First-principles data

Compound & System & Method & Remark & Result \\
\hline
Si(100)-2×1 covered by NH$_{2}$ and H (one each per dimer), same-side NH$_{2}$ arrangement along the dimer row & reaction N-H* + MoO2Cl2 → N-MoO2Cl* + HCl (first ligand exchange), 1.18 nm² cell & transition-state theory on HSE06-D3(BJ)//r²SCAN+rVV10 with a ωB97M-V cluster correction & r2SCAN+rVV10 missed its lab check on barriers; the products lie above the transition state & base-10 logarithm of the per-site rate (s⁻¹, per free site) of barrier crossing from the gas at 1 Torr and 400 °C 4.4; common logarithm of the rate constant in s⁻¹ for the adsorbed reactant to cross the barrier at 100 °C 5.1; common logarithm of the rate constant in s⁻¹ for the adsorbed reactant to cross the barrier at 200 °C 6.6; common logarithm of the rate constant in s⁻¹ for the adsorbed reactant to cross the barrier at 300 °C 7.6; common logarithm of the rate constant in s⁻¹ for the adsorbed reactant to cross the barrier at 400 °C 8.3 \\
hydroxylated (101) face of α-cristobalite (SiO$_{2}$) bearing 4.9 Q³ silanols per nm² & etch step (*O)3Si(NH2) + H2O(g) → (*O)3Si(OH) + NH3(g) (H2O replacing NH2), 1.63 nm² cell & transition-state theory on HSE06-D3(BJ)//r²SCAN+rVV10 with a ωB97M-V cluster correction & r2SCAN+rVV10 missed its lab check on barriers & log10 reaction rate (s⁻¹ per free site, from gas, 1 Torr, 25 °C) -11.8; log10 reaction rate (s⁻¹ per free site, from gas, 1 Torr, 250 °C) -5.6; log10 reaction rate (s⁻¹ per free site, from gas, 1 Torr, 600 °C) -2.2; log10 of the rate constant in s⁻¹ for passage from the adsorbed state through the TS at 25 °C -11.3; log10 of the rate constant in s⁻¹ for passage from the adsorbed state through the TS at 250 °C -0.7; log10 of the rate constant in s⁻¹ for passage from the adsorbed state through the TS at 600 °C 5.0 \\